Computed values

Q: What does transition-state theory on optB88-vdW//r²SCAN+rVV10 (no better than guessing on published processes) give for the initial uptake of bis(cyclopentadienyl)ruthenium after the inhibitor bis(dimethylamino)dimethylsilane (100 Pa; a layer with a one-molecule gap in each cell wherever it stays, which leaves SiOCH with none) on bare Ru(0001) versus methylated amorphous SiO2 (a model of SiOCH), with 2.8 Si-CH3 and 1.4 OH per nm² (precursor at 10 Pa) (remark: r2SCAN+rVV10 missed its lab check on sticking probabilities; first steps on ideal surfaces, not a film's selectivity; one patch of a glass that a learned potential made; the slab may have a lower form; this approach missed its lab check on selectivity; uptake on Ru(0001) is rough; uptake on SiOCH may be too low)?
A: The log10 of the uptake rate ratio of Ru(0001) to SiOCH at 150 °C is 19.1, the log10 of the uptake rate ratio of Ru(0001) to SiOCH at 250 °C is 15.3 and the log10 of the uptake rate ratio of Ru(0001) to SiOCH at 350 °C is 12.8.